Relaxed structures from a DFT study of Sn on Cd's site at the Te core of the 30° Shockley partial in CdTe (F-43m)

They can include metastable forms and reference structures, such as a clean host or a free molecule. Learned potentials proposed many of the starting structures, and made any amorphous part.

The defect in the perfect supercell (Cd287SnTe288, charge +2), relaxed in r2SCAN:
576
Lattice="24.0947 -22.7167 0 24.0947 22.7167 0 0 0 18.5481" pbc="T T T"
Te 24.092 -19.874 -0.001
Cd 26.769 -18.931 0
Te 18.739 -16.093 -0.001
Te 26.767 -16.091 0
Cd 21.415 -15.146 -0.001
Cd 29.443 -15.146 0.003
Te 13.387 -12.305 -0.001
Te 21.414 -12.305 -0.001
Te 29.431 -12.305 0.005
Cd 16.064 -11.358 -0.001
Cd 24.09 -11.359 0
Cd 32.101 -11.351 0.024
Te 16.064 -8.517 -0.001
Te 24.092 -8.519 -0.001
Te 32.116 -8.514 0.003
Cd 10.711 -7.57 -0.001
Cd 18.74 -7.57 -0.001
Cd 26.768 -7.571 0
Te 10.711 -4.73 -0.001
Te 18.741 -4.73 -0.001
Te 26.772 -4.731 0
Te 34.828 -4.694 0.003
Cd 5.357 -3.784 0
Cd 13.387 -3.783 -0.001
Cd 21.418 -3.786 0
Cd 29.449 -3.784 0.003
Te 5.358 -0.944 0
Te 13.388 -0.942 -0.001
Te 21.42 -0.945 -0.001
Te 29.451 -0.944 0
Te 45.512 -0.938 0
Cd 0 0.003 -0.001
Cd 8.034 0.002 0.001
Cd 16.064 0.006 -0.001
Cd 24.097 0 0
Te 8.036 2.843 0
Te 16.064 2.848 -0.002
Te 24.098 2.841 -0.001
Te 32.128 2.841 -0.001
Te 40.157 2.836 -0.001
Cd 10.714 3.79 0.002
Cd 26.775 3.787 0
Cd 34.806 3.782 0
Cd 42.833 3.782 -0.002
Te 10.717 6.634 0.004
Te 26.775 6.628 -0.001
Te 34.806 6.624 -0.001
Cd 21.424 7.574 0.002
Cd 29.453 7.574 0
Cd 37.482 7.571 -0.001
Te 29.453 10.414 -0.001
Cd 24.101 11.363 -0.002
Cd 32.13 11.359 -0.001
Te 24.102 14.203 0.004
Te 32.13 14.2 -0.001
Cd 26.779 15.148 0.002
Te 26.774 17.988 0
Cd 34.772 -7.512 0.066
Cd 16.142 11.345 0.134
Te 16.122 14.228 0.098
Cd 22.753 -18.931 2.319
Te 22.753 -16.091 2.318
Te 30.786 -16.09 2.318
Cd 17.401 -15.147 2.317
Cd 25.429 -15.146 2.32
Te 17.401 -12.305 2.317
Te 25.425 -12.305 2.321
Te 33.466 -12.303 2.32
Cd 12.05 -11.358 2.317
Cd 20.077 -11.358 2.318
Cd 28.098 -11.357 2.326
Te 12.05 -8.517 2.317
Te 20.077 -8.517 2.317
Te 28.102 -8.517 2.32
Te 36.131 -8.523 2.333
Cd 14.726 -7.57 2.317
Cd 22.754 -7.573 2.318
Cd 30.776 -7.566 2.322
Te 6.695 -4.731 2.318
Te 14.726 -4.729 2.317
Te 22.757 -4.732 2.317
Te 30.792 -4.728 2.319
Te 38.803 -4.693 2.297
Cd 9.372 -3.786 2.318
Cd 17.402 -3.783 2.318
Cd 25.433 -3.785 2.319
Cd 33.469 -3.776 2.315
Cd 41.494 -3.796 2.316
Te 1.339 -0.944 2.317
Te 9.372 -0.945 2.319
Te 17.402 -0.942 2.317
Te 25.435 -0.945 2.318
Te 33.464 -0.937 2.319
Te 41.493 -0.949 2.315
Cd 4.016 0 2.318
Cd 12.048 -0.001 2.319
Cd 20.08 0.002 2.316
Cd 28.112 0.001 2.318
Cd 36.151 -0.02 2.303
Cd 44.166 -0.001 2.318
Te 4.016 2.841 2.317
Te 12.048 2.841 2.32
Te 20.08 2.843 2.313
Te 28.113 2.841 2.317
Te 36.145 2.827 2.313
Te 44.172 2.841 2.318
Cd 6.692 3.785 2.318
Cd 14.721 3.79 2.316
Cd 22.759 3.785 2.318
Cd 30.79 3.786 2.317
Cd 38.818 3.782 2.317
Te 14.719 6.634 2.314
Te 22.761 6.627 2.318
Te 30.79 6.627 2.317
Te 38.819 6.624 2.317
Cd 17.412 7.52 2.33
Cd 9.366 7.572 2.32
Cd 25.439 7.574 2.318
Cd 33.468 7.571 2.317
Te 25.438 10.415 2.316
Te 33.468 10.412 2.317
Cd 12.051 11.348 2.31
Cd 20.114 11.367 2.326
Cd 28.115 11.36 2.318
Te 20.088 14.205 2.323
Te 28.116 14.201 2.319
Cd 30.793 15.145 2.319
Cd 22.767 15.151 2.325
Te 22.753 17.99 2.314
Cd 25.431 18.933 2.317
Cd 38.774 -7.511 2.372
Te 17.453 10.363 2.395
Te 24.095 -19.875 4.636
Cd 26.772 -18.93 4.636
Te 18.739 -16.089 4.637
Te 26.772 -16.09 4.636
Cd 21.416 -15.144 4.637
Cd 29.447 -15.143 4.638
Te 13.387 -12.305 4.636
Te 21.414 -12.303 4.637
Te 29.449 -12.303 4.637
Cd 16.063 -11.358 4.636
Cd 24.09 -11.357 4.64
Cd 32.124 -11.354 4.639
Te 16.063 -8.517 4.635
Te 24.091 -8.517 4.638
Te 32.12 -8.514 4.638
Cd 10.712 -7.572 4.637
Cd 18.739 -7.57 4.636
Cd 26.766 -7.568 4.639
Cd 34.792 -7.562 4.649
Te 10.711 -4.731 4.636
Te 18.74 -4.729 4.636
Te 26.772 -4.729 4.637
Te 34.802 -4.725 4.637
Te 42.835 -4.726 4.638
Cd 5.355 -3.785 4.636
Cd 13.387 -3.786 4.637
Cd 21.418 -3.787 4.635
Cd 29.45 -3.783 4.636
Cd 37.48 -3.776 4.632
Te 5.355 -0.944 4.636
Te 13.387 -0.945 4.637
Te 21.419 -0.946 4.633
Te 29.449 -0.943 4.637
Te 37.48 -0.938 4.638
Te 45.512 -0.943 4.636
Cd -0.001 0.001 4.636
Cd 8.032 0.001 4.637
Cd 16.063 0.002 4.636
Cd 24.096 0 4.636
Cd 32.126 0.004 4.638
Cd 40.16 0 4.633
Te 8.032 2.842 4.636
Te 16.063 2.844 4.634
Te 24.098 2.841 4.635
Te 32.128 2.844 4.636
Te 40.158 2.841 4.636
Cd 10.708 3.787 4.638
Cd 18.747 3.769 4.642
Cd 26.775 3.786 4.636
Cd 34.808 3.781 4.63
Cd 42.834 3.787 4.637
Te 10.71 6.629 4.636
Te 26.777 6.627 4.635
Te 34.806 6.623 4.634
Cd 13.386 7.574 4.64
Cd 21.427 7.571 4.638
Cd 29.454 7.573 4.636
Cd 37.482 7.571 4.636
Te 13.384 10.416 4.637
Te 21.436 10.412 4.646
Te 29.455 10.414 4.635
Cd 24.112 11.362 4.641
Cd 32.132 11.358 4.637
Te 16.065 14.205 4.64
Te 24.103 14.201 4.64
Te 32.131 14.198 4.637
Cd 26.78 15.149 4.638
Cd 18.744 15.155 4.64
Te 26.773 17.989 4.636
Cd 21.419 18.934 4.636
Te 18.754 6.609 4.65
Cd 16.054 11.368 4.657
Cd 22.755 -18.93 6.955
Te 22.756 -16.089 6.955
Te 30.788 -16.089 6.955
Cd 17.401 -15.143 6.955
Cd 25.432 -15.144 6.955
Te 17.4 -12.303 6.955
Te 25.433 -12.303 6.955
Te 33.464 -12.303 6.955
Cd 12.049 -11.359 6.955
Cd 20.075 -11.356 6.955
Cd 28.109 -11.357 6.955
Cd 36.136 -11.351 6.956
Te 12.05 -8.519 6.955
Te 20.076 -8.515 6.955
Te 28.105 -8.517 6.955
Te 36.145 -8.513 6.956
Cd 14.726 -7.572 6.955
Cd 22.753 -7.569 6.955
Cd 30.78 -7.567 6.956
Cd 38.822 -7.562 6.958
Te 6.695 -4.73 6.955
Te 14.725 -4.732 6.955
Te 22.756 -4.729 6.955
Te 30.786 -4.728 6.956
Te 38.814 -4.724 6.956
Cd 9.371 -3.785 6.955
Cd 17.401 -3.785 6.955
Cd 25.433 -3.783 6.956
Cd 33.463 -3.782 6.956
Cd 41.492 -3.782 6.956
Te 1.339 -0.944 6.955
Te 9.371 -0.945 6.955
Te 17.401 -0.943 6.955
Te 25.434 -0.943 6.955
Te 33.464 -0.942 6.955
Te 41.495 -0.942 6.955
Cd 4.015 0.001 6.955
Cd 12.048 0.001 6.955
Cd 20.083 -0.013 6.956
Cd 28.111 0.002 6.956
Cd 36.139 0.007 6.955
Cd 44.173 0 6.955
Te 4.016 2.841 6.955
Te 12.049 2.842 6.955
Te 20.089 2.827 6.955
Te 28.113 2.842 6.955
Te 36.142 2.846 6.955
Te 44.174 2.841 6.955
Cd 6.692 3.787 6.955
Cd 14.726 3.784 6.955
Cd 22.762 3.784 6.956
Cd 30.79 3.789 6.956
Cd 38.82 3.786 6.955
Te 14.727 6.627 6.955
Te 22.765 6.625 6.955
Te 30.791 6.629 6.955
Te 38.819 6.627 6.955
Cd 9.369 7.573 6.955
Cd 17.403 7.57 6.956
Cd 25.442 7.571 6.956
Cd 33.47 7.567 6.955
Te 17.411 10.412 6.956
Te 25.449 10.412 6.955
Te 33.469 10.409 6.955
Cd 20.087 11.362 6.957
Cd 28.124 11.361 6.956
Te 20.082 14.201 6.955
Te 28.118 14.201 6.955
Cd 22.76 15.149 6.956
Cd 30.794 15.147 6.955
Te 22.757 17.988 6.955
Cd 25.434 18.933 6.955
Te 24.095 -19.875 9.273
Cd 26.772 -18.93 9.274
Te 18.74 -16.089 9.273
Te 26.772 -16.089 9.273
Cd 21.416 -15.143 9.273
Cd 29.448 -15.143 9.273
Te 13.387 -12.305 9.274
Te 21.414 -12.303 9.272
Te 29.449 -12.303 9.273
Cd 16.063 -11.358 9.274
Cd 24.09 -11.357 9.27
Cd 32.124 -11.353 9.272
Te 16.063 -8.517 9.274
Te 24.091 -8.517 9.273
Te 32.12 -8.514 9.274
Cd 10.712 -7.572 9.274
Cd 18.739 -7.57 9.274
Cd 26.766 -7.568 9.273
Cd 34.792 -7.562 9.264
Te 10.711 -4.731 9.273
Te 18.74 -4.729 9.274
Te 26.772 -4.729 9.274
Te 34.802 -4.725 9.274
Te 42.835 -4.726 9.273
Cd 5.356 -3.784 9.274
Cd 13.387 -3.786 9.273
Cd 21.418 -3.787 9.276
Cd 29.45 -3.783 9.276
Cd 37.48 -3.775 9.279
Te 5.356 -0.944 9.273
Te 13.387 -0.945 9.273
Te 21.42 -0.947 9.278
Te 29.449 -0.943 9.274
Te 37.48 -0.937 9.272
Te 45.512 -0.943 9.275
Cd -0.001 0.002 9.274
Cd 8.032 0.001 9.273
Cd 16.063 0.002 9.275
Cd 24.096 0 9.275
Cd 32.126 0.005 9.274
Cd 40.16 0 9.279
Te 8.032 2.842 9.273
Te 16.063 2.844 9.276
Te 24.098 2.841 9.275
Te 32.128 2.844 9.274
Te 40.158 2.842 9.274
Cd 10.708 3.787 9.272
Cd 18.747 3.769 9.269
Cd 26.776 3.786 9.275
Cd 34.808 3.78 9.281
Cd 42.834 3.787 9.274
Te 10.71 6.629 9.274
Te 18.755 6.609 9.261
Te 26.777 6.627 9.275
Te 34.806 6.623 9.276
Cd 13.386 7.573 9.271
Cd 21.427 7.571 9.273
Cd 29.454 7.573 9.275
Cd 37.482 7.571 9.274
Te 13.384 10.415 9.274
Te 21.437 10.412 9.266
Te 29.455 10.414 9.276
Cd 16.054 11.368 9.255
Cd 24.112 11.362 9.271
Cd 32.132 11.358 9.274
Te 16.066 14.205 9.274
Te 24.103 14.201 9.271
Te 32.131 14.199 9.273
Cd 26.779 15.149 9.273
Cd 18.745 15.154 9.272
Te 26.773 17.989 9.274
Cd 21.419 18.934 9.275
Cd 38.774 -7.509 11.542
Te 17.454 10.363 11.516
Cd 22.754 -18.931 11.591
Te 22.753 -16.09 11.591
Te 30.787 -16.09 11.592
Cd 17.401 -15.146 11.592
Cd 25.429 -15.145 11.591
Te 17.401 -12.305 11.592
Te 25.425 -12.305 11.589
Te 33.466 -12.303 11.591
Cd 12.05 -11.358 11.593
Cd 20.077 -11.358 11.592
Cd 28.098 -11.357 11.585
Te 12.05 -8.517 11.592
Te 20.077 -8.517 11.592
Te 28.103 -8.517 11.591
Te 36.132 -8.523 11.579
Cd 14.726 -7.57 11.592
Cd 22.754 -7.572 11.593
Cd 30.776 -7.566 11.59
Te 6.695 -4.731 11.591
Te 14.726 -4.729 11.592
Te 22.757 -4.732 11.593
Te 30.792 -4.727 11.593
Te 38.802 -4.691 11.614
Cd 9.372 -3.786 11.592
Cd 17.402 -3.783 11.593
Cd 25.433 -3.785 11.593
Cd 33.47 -3.775 11.598
Cd 41.494 -3.796 11.596
Te 1.339 -0.943 11.592
Te 9.372 -0.945 11.591
Te 17.402 -0.942 11.593
Te 25.435 -0.945 11.593
Te 33.464 -0.937 11.592
Te 41.493 -0.948 11.596
Cd 4.016 0 11.592
Cd 12.049 -0.001 11.592
Cd 20.08 0.002 11.595
Cd 28.113 0.001 11.594
Cd 36.152 -0.02 11.609
Cd 44.166 0 11.593
Te 4.016 2.841 11.592
Te 12.048 2.841 11.59
Te 20.081 2.843 11.597
Te 28.113 2.841 11.593
Te 36.146 2.827 11.597
Te 44.172 2.841 11.591
Cd 6.693 3.785 11.593
Cd 14.722 3.79 11.595
Cd 22.759 3.785 11.593
Cd 30.79 3.786 11.594
Cd 38.818 3.783 11.594
Te 14.72 6.634 11.597
Te 22.761 6.627 11.593
Te 30.791 6.627 11.593
Te 38.819 6.624 11.592
Cd 17.412 7.521 11.581
Cd 9.366 7.572 11.591
Cd 25.439 7.574 11.593
Cd 33.468 7.571 11.593
Te 25.438 10.415 11.595
Te 33.469 10.412 11.593
Cd 12.051 11.349 11.601
Cd 20.115 11.367 11.587
Cd 28.116 11.361 11.594
Te 20.088 14.205 11.589
Te 28.116 14.201 11.591
Cd 30.793 15.145 11.591
Cd 22.767 15.151 11.587
Te 22.754 17.99 11.597
Cd 25.432 18.933 11.594
Cd 34.773 -7.511 13.846
Cd 16.142 11.344 13.777
Te 16.123 14.227 13.813
Te 24.093 -19.874 13.91
Cd 26.769 -18.931 13.91
Te 18.739 -16.093 13.911
Te 26.767 -16.091 13.91
Cd 21.415 -15.146 13.911
Cd 29.443 -15.146 13.908
Te 13.387 -12.305 13.911
Te 21.414 -12.305 13.91
Te 29.431 -12.305 13.905
Cd 16.064 -11.358 13.911
Cd 24.091 -11.359 13.911
Cd 32.101 -11.351 13.888
Te 16.064 -8.517 13.911
Te 24.092 -8.518 13.911
Te 32.117 -8.514 13.908
Cd 10.711 -7.57 13.911
Cd 18.74 -7.57 13.911
Cd 26.768 -7.57 13.911
Te 10.711 -4.729 13.911
Te 18.741 -4.729 13.911
Te 26.772 -4.731 13.911
Te 34.83 -4.693 13.908
Te 42.823 -4.693 13.936
Cd 5.357 -3.784 13.91
Cd 13.387 -3.783 13.911
Cd 21.418 -3.786 13.911
Cd 29.449 -3.784 13.91
Te 37.487 -0.974 13.923
Te 5.358 -0.944 13.91
Te 13.388 -0.942 13.911
Te 21.42 -0.945 13.911
Te 29.451 -0.944 13.911
Te 45.513 -0.938 13.91
Cd 0 0.003 13.911
Cd 8.035 0.002 13.91
Cd 16.064 0.005 13.911
Cd 24.097 0.001 13.912
Cd 32.131 0 13.917
Cd 40.152 -0.005 13.92
Te 8.037 2.844 13.91
Te 16.064 2.848 13.912
Te 24.098 2.842 13.911
Te 32.128 2.841 13.912
Te 40.157 2.837 13.911
Cd 10.714 3.79 13.908
Cd 18.742 3.79 13.916
Cd 26.775 3.787 13.912
Cd 34.806 3.782 13.911
Cd 42.833 3.782 13.912
Te 10.717 6.634 13.907
Te 18.744 6.633 13.921
Te 26.776 6.628 13.911
Te 34.806 6.624 13.911
Cd 13.389 7.599 13.916
Cd 21.424 7.573 13.91
Cd 29.453 7.574 13.911
Cd 37.482 7.571 13.911
Te 21.423 10.415 13.915
Te 29.453 10.414 13.911
Te 13.4 10.452 13.934
Cd 24.102 11.363 13.914
Cd 32.13 11.359 13.911
Te 24.102 14.203 13.907
Te 32.13 14.2 13.911
Cd 26.779 15.148 13.909
Cd 18.813 15.206 13.921
Te 26.775 17.988 13.91
Cd 21.41 18.941 13.915
Cd 37.567 -3.826 14.062
Cd 22.746 -18.938 16.229
Te 22.75 -16.096 16.229
Te 30.767 -16.107 16.229
Cd 17.401 -15.146 16.229
Cd 25.426 -15.149 16.229
Te 33.368 -12.354 16.23
Te 17.401 -12.305 16.229
Te 25.427 -12.307 16.229
Cd 12.049 -11.358 16.229
Cd 20.077 -11.358 16.229
Cd 28.101 -11.358 16.23
Cd 35.983 -11.375 16.229
Te 12.049 -8.517 16.229
Te 20.077 -8.517 16.229
Te 28.106 -8.519 16.229
Te 36.023 -8.493 16.23
Cd 14.726 -7.571 16.229
Cd 22.754 -7.572 16.229
Cd 30.779 -7.565 16.23
Te 38.815 -5.052 16.232
Te 6.696 -4.729 16.229
Te 14.726 -4.73 16.229
Te 22.757 -4.731 16.229
Te 30.786 -4.729 16.23
Cd 9.372 -3.783 16.229
Cd 17.402 -3.783 16.229
Cd 25.434 -3.785 16.23
Cd 33.467 -3.797 16.229
Cd 41.319 -3.828 16.229
Te 41.482 -0.976 16.229
Te 1.338 -0.946 16.229
Te 9.373 -0.942 16.229
Te 17.402 -0.941 16.229
Te 25.435 -0.945 16.23
Te 33.47 -0.95 16.23
Cd 4.014 -0.006 16.229
Cd 12.049 0.005 16.229
Cd 20.081 -0.001 16.23
Cd 28.112 0 16.23
Cd 36.152 -0.006 16.23
Cd 44.154 -0.021 16.229
Te 4.009 2.834 16.229
Te 12.051 2.848 16.229
Te 20.084 2.84 16.229
Te 28.113 2.841 16.229
Te 36.143 2.837 16.229
Te 44.166 2.826 16.229
Cd 6.685 3.77 16.229
Cd 14.726 3.797 16.23
Cd 22.761 3.788 16.23
Cd 30.79 3.787 16.23
Cd 38.819 3.782 16.23
Te 14.726 6.643 16.23
Te 22.759 6.629 16.23
Te 30.79 6.628 16.229
Te 38.82 6.624 16.229
Cd 9.353 7.52 16.23
Cd 17.398 7.6 16.229
Cd 25.438 7.573 16.23
Cd 33.468 7.57 16.229
Te 25.439 10.414 16.23
Te 33.468 10.412 16.229
Te 17.378 10.453 16.229
Cd 20.072 11.35 16.23
Cd 28.116 11.362 16.23
Sn 14.723 13.292 16.231
Te 20.1 14.195 16.23
Te 28.114 14.202 16.229
Cd 30.792 15.147 16.229
Cd 22.776 15.153 16.23
Te 22.756 17.99 16.229
Cd 25.433 18.931 16.229
Cd 37.563 -3.826 18.402
Te 42.822 -4.693 18.522
Te 37.487 -0.975 18.537
Cd 32.13 -0.001 18.543
Cd 40.151 -0.006 18.539
Cd 18.742 3.79 18.542
Te 18.743 6.634 18.538
Cd 13.388 7.6 18.544
Te 21.422 10.415 18.545
Te 13.4 10.452 18.524
Cd 18.814 15.206 18.54
Cd 21.409 18.94 18.545
